DFT results

TlCu$_3$Se$_2$, thin (100)-oriented layer, about 14 Å thick, with tellurium in place of the outermost selenium / HSE06 (remark: doubtful: this k-mesh is coarse for a metal) / workfunction 3.88 eV
YRh$_2$Sn (space group I4/mmm), tin-site indium (InSn), 1 out of 8 / r²SCAN+SOC / substitution energy -0.02 eV
RbAlPH (space group P6$_3$mc), (11$\bar{2}$0) surface, 7.9 Å thick / HSE03 / electron affinity χ 1.51 eV
PdNb$_2$S$_6$ (space group C2/m), sulfur-site phosphorus (PS) (site 1 of 3), 1 out of 18 / LDA / density of states within about 0.4 eV of the Fermi energy 0.227 states/eV per atom
Sc$_4$Rh$_2$CoPd (space group R$\bar{3}$m), (10$\bar{1}$0) surface, 6.5 Å thick / HISS / density of states within about 0.2 eV of the Fermi energy 0.420 states/eV per atom
HgC$_4$N$_2$H$_4$Br$_2$ (space group C2/m) / HSE12s / computed E$_g$^dir 3.632 eV
ordered In$_{0.25}$Ga$_{0.5}$Al$_{0.25}$Sb (space group P$\bar{4}$2m), neutral native aluminum interstitial (Al$_{i}$), 32-site supercell, all Δμ = 0 relative to the elemental phases / r2SCAN / formation energy E$_f$ 2.55 eV
Mg$_3$La$_3$PdIn$_2$ (space group P$\bar{6}$2m), (10$\bar{1}$0) surface, 19.8 Å thick / r2SCAN / workfunction 2.97 eV
3R-GaSe, Re substituting for Se (site 2 of 2), 1 in 14 / LDA (remark: doubtful: differences from other cells or methods may come from unequal k-meshes, smearings or other settings) / max. atomic spin moment m$_s$ 2.044 Bohr magnetons
Sr$_3$BiS$_4$ (space group I4/mmm), (100) surface, 15.0 Å thick / r2SCAN / density of states within about 0.2 eV of the Fermi energy 0.109 states/eV per atom
ordered As$_2$S$_{1.5}$Te$_{1.5}$ (space group Cm), two-dimensional structure, 1-layer slab / LDA / electron effective mass 0.13 m_e
In4AlN5 (space group Cm), (010) surface, 6.9 Å film / PBEsol / surface formation energy 1.54 J/m2